| Crystal | Symmetry | System | Method | Remark | Result |
|---|---|---|---|---|---|
| Bi₂In₂Sb₂Te₉ | Cm | atomically thin sheet, 1 layer | rVV10 | - | ionization potential 5.27 eV |
| BaSr₂FeO₅ | - | slab cut parallel to the (010) plane, about 12 Å thick (on the ordered crystal's own axes), with S for the outermost O | DFT (PBEsol) | doubtful | density of states N(E) averaged over approximately E_F ± 0.2 eV 0.330 states/eV per atom; spin polarization P close to the Fermi level -48.42 % |
| La2Sc | R32 | Ca substituting for La (next to 6 La and 6 Sc), 1 in 16 | HSE06 hybrid DFT | - | energy of substitution 0.42 eV |
| W₂MoGe₂Si₄ | I4mm | - | SevenNet-l3i5 (machine-learned potential) | - | bulk modulus K 214 GPa |